Q: What does MEAM (force field) give for FeCo8 in I4/mmm (+1.6% uniaxial strain along [100])?
A: The cell volume per atom is 11.2 Å3/atom.

Task: estimate the r²SCAN+D4 result for C₄H₉As₇ in P2₁/m.
Answer: heat of formation 0.26 eV atom⁻¹

Q: What does HSE06+D3(BJ) give for C₆H₆O₇ in P2₁2₁2₁ (at 1 gigapascals) (remark: doubtful)?
A: The electron effective mass is 4.60 m_0.

Task: estimate the HSE06 result for CoPtCu₅ in R3m.
Answer: magnetization M 0.31 μ_B/atom

Task: estimate the PBEsol+U result for MgMnF₆ in Fm3̄m (spiral order, spins rotating in 90° steps).
Answer: magnetization M 0.00 μ_B/atom

Q: What does HSE06+D3(BJ) give for HfW₂O₈ in P3̄m1 (under biaxial strain of +1% in the (0001) plane)?
A: The calculated lowest direct band-gap energy E_dir is 5.164 eV.

Task: estimate the HSE06 result for MnRu₂As in P4/mmm (spiral order, spins rotating in 120° steps).
Answer: electronic density of states near the Fermi level (within about 0.4 eV) 0.459 states/eV per atom and maximum local spin moment 3.941 μB

Q: What does MACE-MPA-0 (machine-learned potential) give for NiCo₆Pt in P6̄m2?
A: The C44 is 81.01 GPa, the ν_VRH is 0.302, the isotropic aggregate V_P is 5.724 km s⁻¹, the polycrystalline shear wave velocity is 3.050 km s⁻¹ and the θ_D from elastic constants is 448.1 K.

Q: What does optB86b-vdW give for TaAg6Sb in P4/mmm?
A: The calculated band gap E_g is 0.00 eV.

Task: estimate the SevenNet-0 (machine-learned potential) result for chalcopyrite CuInTe₂.
Answer: heat of formation -0.30 eV atom⁻¹
In experiments on it, the formation enthalpy is -107.1 kJ/mol.

Q: What does TASK give for Ir₃CuAl₄ in I4/mmm (I4/mmm-ordered, unlike-pair fraction 42%)?
A: The electronic density of states near the Fermi level (within about 0.4 eV) is 0.221 states/eV per atom.

Q: What does AM05 give for GaInO₃ in P2/m (remark: doubtful: it includes the strain energy of another functional's geometry)?
A: The heat of formation is -1.38 eV atom⁻¹.